Computed values

| Crystal | Case | Functional | Remark | Franck–Condon (vertical) transition level from charge -1 to -2, above Ev of a-In2O3 [eV] | Ionic relaxation energy in charge state -2 after a vertical transition from charge state -1 [eV] | Mass-weighted distortion ΔQ (-1/-2) [amu^½ Å] |
|---|---|---|---|---|---|---|
| near-interfacial O_i defect in an a-HfO2/a-In2O3 stack | 0.3 Å into the amorphous HfO2 from interface 2, bonded to 1 Hf + 2 O at charge +2, bonded to 3 Hf at charge -2 | HSE06 hybrid DFT | one site in one model; a metastable level; includes a wider rearrangement of the stack; not converged with the cell's size; its depth differs with its charge; this method missed its lab check | 3.12 | 1.67 | 5.6 |